AlCl2* → AlCl* + Cl* on Ru(0001) by r2SCAN+rVV10//rev-vdW-DF2 (remark: the same calculation in rev-vdW-DF2 missed its lab check) => forward activation barrier from the adsorbed reactant 0.04 eV
the reaction CHCHC* → CHCC* + H* on Si-terminated C49-TiSi2(021) (axes a < c < b) by r2SCAN+rVV10//rev-vdW-DF2 (remark: the same calculation in rev-vdW-DF2 missed its lab check; a much lower path may exist) => forward activation barrier from the adsorbed reactant 1.60 eV
the reaction CH3C(C)CH* → CH3CCH* + C* on Al/Ni-terminated NiAl(110) by rev-vdW-DF2 (remark: this method missed its lab check) => forward activation barrier from the adsorbed reactant 1.00 eV
CHCOH* → CHCO* + H* on Co(0001) by optB88-vdW//rev-vdW-DF2 (remark: the same calculation in rev-vdW-DF2 missed its lab check) => forward activation barrier from the adsorbed reactant 0.98 eV, saddle-point energy with respect to the gaseous reactant -2.18 eV
surface step Co(PF2)(ads) → Co(ads) + PF2(ads) on CoAl(110) with mixed Al/Co termination by rev-vdW-DF2 (remark: this method missed its lab check) => forward activation barrier from the adsorbed reactant 0.13 eV
elementary step Mo(CH3)Cl3* + * → MoCl3* + CH3* on Mo(110) by optB88-vdW//rev-vdW-DF2 (remark: the same calculation in rev-vdW-DF2 missed its lab check; a bond is so stretched that an adsorbate may be little more than its pieces; further bonds break past the saddle; the top lies below the separated reactants or products) => forward activation barrier from the adsorbed reactant 0.14 eV
cyclo[CH(SiH)CHCHCHCH]* ⟶ (Cp)* + SiH* on NiSi(111) with mixed Ni/Si termination by optB88-vdW//rev-vdW-DF2 (remark: the same calculation in rev-vdW-DF2 missed its lab check) => forward activation barrier from the adsorbed reactant 0.43 eV
the reaction AlH(CH3)* → AlH* + CH3* on Al-terminated RuAl(100) by r2SCAN+rVV10//rev-vdW-DF2 (remark: the same calculation in rev-vdW-DF2 missed its lab check) => forward activation barrier from the adsorbed reactant 0.77 eV